First-principles data

- Ta2NbCo9 in P-3m1, +3% axial strain in the [11-20] direction: LDA density of states within about 0.4 eV of the Fermi level 1.156 states/eV per atom
- Co3NiSi8 in Cmmm, at 15 GPa: PBEsol density of states within about 0.4 eV of the Fermi level 0.235 states/eV per atom
- Mg14CdSb in P-6m2: PBE density of states within about 0.4 eV of the Fermi level 0.411 states/eV per atom
- δ-MoN in P63mc, +1.5% biaxial strain in the (0001) plane, other dimensions held: PBE density of states within about 0.4 eV of the Fermi level 0.402 states/eV per atom, energy relative to the unstrained cell 9.324 meV/atom, mean in-plane stress, positive in tension 9.987 GPa
- Mo3P in I-42m, -0.75% axial strain in the [001] direction: PBEsol density of states within about 0.4 eV of the Fermi level 0.683 states/eV per atom, energy relative to the unstrained cell 0.879 meV/atom, uniaxial stress, positive in tension -2.498 GPa
- CoNi3Si8 in C2/m, +2% biaxial strain parallel to (100): vdW-DF-C09 density of states within about 0.4 eV of the Fermi level 0.230 states/eV per atom, energy relative to the unstrained cell 9.797 meV/atom, mean in-plane stress, positive in tension 5.795 GPa
- mu-Nb6Fe7 in R-3m: PBEsol density of states within about 0.4 eV of the Fermi level 1.163 states/eV per atom, spin polarisation near the Fermi level -5.66 %, largest spin moment on one atom 1.427 μB
- Mo3CrN4 in P-6m2, ordered, space group P3m1, 6% unlike pairs: r2SCAN density of states within about 0.4 eV of the Fermi level 0.546 states/eV per atom
- Na4Cr4PAs3 in Pmm2: PBE density of states within about 0.4 eV of the Fermi level 0.493 states/eV per atom, spin polarisation near the Fermi level -13.08 %, largest spin moment on one atom 2.288 μB
- TiVSi in R3m, external pressure of 3 GPa: PBEsol density of states within about 0.4 eV of the Fermi level 0.934 states/eV per atom
- Pd2Ni3 in Immm, spins ferromagnetic: r2SCAN density of states within about 0.4 eV of the Fermi level 1.252 states/eV per atom, spin polarisation near the Fermi level -76.73 %, largest spin moment on one atom 0.901 μB
- AgSi4 in Fmmm: PBEsol density of states within about 0.4 eV of the Fermi level 0.312 states/eV per atom, highest zone-centre vibration of the computed cell 458.7 cm⁻¹
- Fe13Mn3 in P4/mmm: r2SCAN (remark: doubtful: the cell isn't fully relaxed) density of states within about 0.4 eV of the Fermi level 0.862 states/eV per atom, spin polarisation near the Fermi level -51.80 %, largest spin moment on one atom 3.468 μB
- Si3C2Ge in P6_3mc: PBE density of states within about 0.4 eV of the Fermi level 0.230 states/eV per atom
- MoAl5 in R-3c: PBE density of states within about 0.4 eV of the Fermi level 0.255 states/eV per atom
- Hf3Nb2Se10 in I4/mmm: r2SCAN density of states within about 0.4 eV of the Fermi level 0.743 states/eV per atom
- TaNb2Ru9 in Cmmm: r2SCAN density of states within about 0.4 eV of the Fermi level 1.081 states/eV per atom
- PtNi7Ge7Si in Cm, +1.6% biaxial strain parallel to (001): PBEsol density of states within about 0.4 eV of the Fermi level 0.331 states/eV per atom, mean in-plane stress, positive in tension 2.613 GPa
- Pb7C4Ge3 in R3m, external pressure of 3 GPa: r2SCAN density of states within about 0.4 eV of the Fermi level 0.343 states/eV per atom
- ZrTi2N3 in Cmcm: PBE density of states within about 0.4 eV of the Fermi level 0.406 states/eV per atom
- WHfO4 in P-421m: rVV10+U density of states within about 0.4 eV of the Fermi level 0.379 states/eV per atom
- TaNb5N6 in P3m1: PBEsol density of states within about 0.4 eV of the Fermi level 0.335 states/eV per atom
- MgMn4S6 in R-3, -1.2% biaxial strain in the (0001) plane: PBEsol density of states within about 0.4 eV of the Fermi level 0.567 states/eV per atom, spin polarisation near the Fermi level -1.22 %, largest spin moment on one atom 2.996 μB, energy relative to the unstrained cell 1.579 meV/atom, mean in-plane stress, positive in tension -1.405 GPa
- Pd2PSb2Cl in P2_1: r2SCAN density of states within about 0.4 eV of the Fermi level 0.274 states/eV per atom